When the AgNO3 (0 0 1) surface (P21212) (20.4 Å thick film) is calculated with HSE06, the mean distance to the nearest neighbour is 1.479 Å, the distance between the film's outermost nuclei is 19.55 Å and the shortest distance between two atoms is 1.235 Å. When the Rb2TeO2F4 (1 1 0) surface (C2/m) (20.7 Å thick film) is calculated with HSE06, the mean distance to the nearest neighbour is 2.123 Å, the distance between the film's outermost nuclei is 18.91 Å and the shortest distance between two atoms is 1.795 Å. We ran r2SCAN on the La4GeP2 (0 1 0) surface (Cmcm) (13.7 Å thick film) and found that its mean distance to the nearest neighbour is 2.877 Å, its distance between the film's outermost nuclei is 12.77 Å and its shortest distance between two atoms is 2.712 Å. We ran r2SCAN on the Co2Ni (1 0 0) surface (I4/mmm) (3.7 Å thick film) and found that its mean distance to the nearest neighbour is 2.316 Å, its distance between the film's outermost nuclei is 2.356 Å and its shortest distance between two atoms is 2.216 Å. When the Ta2MnFe (1 1 0) surface (P4/mmm) (6.4 Å thick film) is calculated with r2SCAN, the mean distance to the nearest neighbour is 2.602 Å, the distance between the film's outermost nuclei is 4.384 Å and the shortest distance between two atoms is 2.519 Å. When the PtPd4Ni4 (1 1 0) surface (I4/mmm) (11.3 Å thick film) is calculated with PBEsol, the mean distance to the nearest neighbour is 2.554 Å, the distance between the film's outermost nuclei is 9.369 Å and the shortest distance between two atoms is 2.486 Å. When the ordered Ba0.5Ca1.5Ge (1 1 0) surface (Pmc21) (4.3 Å thick film) is calculated with HSE06, the mean distance to the nearest neighbour is 3.045 Å, the distance between the film's outermost nuclei is 3.590 Å and the shortest distance between two atoms is 2.996 Å. When the Ni4AgAl5 (1 0 1) surface (P4/mmm) (11.3 Å thick film) is calculated with r2SCAN, the mean distance to the nearest neighbour is 2.456 Å, the distance between the film's outermost nuclei is 10.37 Å and the shortest distance between two atoms is 2.353 Å. We ran r2SCAN on the Ti8In (1 0 0) surface (I4/mmm) (17.7 Å thick film) and found that its mean distance to the nearest neighbour is 2.835 Å, its distance between the film's outermost nuclei is 16.17 Å and its shortest distance between two atoms is 2.755 Å. We ran r2SCAN on the Y3PSb2 (1 0 0) surface (I4/mmm) (10.5 Å thick film) and found that its mean distance to the nearest neighbour is 2.893 Å, its distance between the film's outermost nuclei is 9.113 Å and its shortest distance between two atoms is 2.766 Å. We ran r2SCAN on the CaAu2GaAl (1 0 0) surface (P4/nmm) (6.5 Å thick film) and found that its mean distance to the nearest neighbour is 2.666 Å, its distance between the film's outermost nuclei is 5.009 Å and its shortest distance between two atoms is 2.515 Å. When the CaTi2Ga4 (1 0 0) surface (I4/mmm) (3.4 Å thick film) is calculated with r2SCAN, the mean distance to the nearest neighbour is 2.601 Å, the distance between the film's outermost nuclei is 2.653 Å and the shortest distance between two atoms is 2.330 Å. We ran HSE06 on the Ca2BiF (1 0 0) surface (P4/nmm) (11.6 Å thick film) and found that its mean distance to the nearest neighbour is 2.556 Å, its distance between the film's outermost nuclei is 9.899 Å and its shortest distance between two atoms is 2.277 Å. When the Cs2VCl4Br2 (1 0 1) surface (I4/mmm) (11.9 Å thick film) is calculated with r2SCAN, the mean distance to the nearest neighbour is 2.648 Å, the distance between the film's outermost nuclei is 9.100 Å and the shortest distance between two atoms is 2.300 Å. We ran r2SCAN+D3(BJ) on a nanosheet of TiS5 (Cmcm) (2L) and found that its mean distance to the nearest neighbour is 2.250 Å, its height between the outermost atoms is 11.19 Å and its mean spacing of the layers is 6.400 Å. When a (001)-oriented slab of Mg2ZnO3 (≈13-Å-thick layer, film plane {100} in the underlying cubic frame, outermost Zn exchanged for Cu) is calculated with PBEsol, the mean distance to the nearest neighbour is 2.103 Å, the height between the outermost atoms is 10.60 Å and the distance from a replaced site to the nearest atom of the rest of the film is 2.117 Å. We ran r2SCAN on the (11-20) surface of Sc2SeS (R3m) (5.5 Å film) and found that its mean distance to the nearest neighbour is 2.526 Å, its distance between the film's outermost nuclei is 4.047 Å and its shortest distance between two atoms is 2.440 Å. We ran r2SCAN on the (110) surface of La5Au (P4/mmm) (7.9 Å film) and found that its mean distance to the nearest neighbour is 3.284 Å, its distance between the film's outermost nuclei is 5.273 Å and its shortest distance between two atoms is 3.152 Å. When the Sc2PdAg (1 1 0) surface (Fm-3m) (9.4 Å thick film) is calculated with r2SCAN, the mean distance to the nearest neighbour is 2.758 Å, the distance between the film's outermost nuclei is 7.144 Å and the shortest distance between two atoms is 2.675 Å. We ran r2SCAN on the (010) surface of Pb4SnSSe4 (C2/m) (8.5 Å film) and found that its mean distance to the nearest neighbour is 2.792 Å, its distance between the film's outermost nuclei is 6.601 Å and its shortest distance between two atoms is 2.739 Å. When the TiAu2 (1 0 1) surface (I4/mmm) (6.3 Å thick film) is calculated with r2SCAN, the mean distance to the nearest neighbour is 2.676 Å, the distance between the film's outermost nuclei is 5.412 Å and the shortest distance between two atoms is 2.667 Å. When the (10-10) surface of Zr2Ni4GaSb (P-3m1) (10.7 Å film) is calculated with r2SCAN, the mean distance to the nearest neighbour is 2.469 Å, the distance between the film's outermost nuclei is 9.301 Å and the shortest distance between two atoms is 2.352 Å. When the TaW2Mo4 (0 1 0) surface (Cm) (6.3 Å thick film) is calculated with r2SCAN, the mean distance to the nearest neighbour is 2.526 Å, the distance between the film's outermost nuclei is 4.886 Å and the shortest distance between two atoms is 2.454 Å. We ran r2SCAN on the (110) surface of HfRhPdSn (F-43m) (4.6 Å film) and found that its mean distance to the nearest neighbour is 2.617 Å, its distance between the film's outermost nuclei is 2.580 Å and its shortest distance between two atoms is 2.512 Å. When the (001) surface of NiZnAs (P4/nmm) (16.6 Å film) is calculated with r2SCAN, the mean distance to the nearest neighbour is 2.465 Å, the distance between the film's outermost nuclei is 14.25 Å and the shortest distance between two atoms is 2.440 Å. When the KHgTlTe (1 1 0) surface (F-43m) (8.5 Å thick film) is calculated with HSE06, the mean distance to the nearest neighbour is 3.432 Å, the distance between the film's outermost nuclei is 7.330 Å and the shortest distance between two atoms is 3.377 Å. When the CsAg3Se2 (1 0 0) surface (C2/m) (15.2 Å thick film) is calculated with HSE06, the mean distance to the nearest neighbour is 2.812 Å, the distance between the film's outermost nuclei is 13.62 Å and the shortest distance between two atoms is 2.540 Å. When the Nb5Sn (1 0 0) surface (Cmmm) (6.9 Å thick film) is calculated with r2SCAN, the mean distance to the nearest neighbour is 2.821 Å, the distance between the film's outermost nuclei is 4.760 Å and the shortest distance between two atoms is 2.776 Å. We ran r2SCAN on the (110) surface of Y3Au4Ga2 (C2/m) (8.2 Å film) and found that its mean distance to the nearest neighbour is 2.699 Å, its distance between the film's outermost nuclei is 6.878 Å and its shortest distance between two atoms is 2.546 Å. We ran r2SCAN on the Hf3ZrN3 (11-20) surface (R3m) (4.8 Å thick film) and found that its mean distance to the nearest neighbour is 2.097 Å, its distance between the film's outermost nuclei is 3.203 Å and its shortest distance between two atoms is 1.994 Å. We ran PBEsol on the (100) surface of NdNi2P2 (I4/mmm) (3.9 Å film) and found that its mean distance to the nearest neighbour is 2.304 Å, its distance between the film's outermost nuclei is 2.018 Å and its shortest distance between two atoms is 2.186 Å. When the YInSnBr6 (11-20) surface (P312) (3.7 Å thick film) is calculated with PBEsol, the mean distance to the nearest neighbour is 2.703 Å, the distance between the film's outermost nuclei is 3.308 Å and the shortest distance between two atoms is 2.627 Å.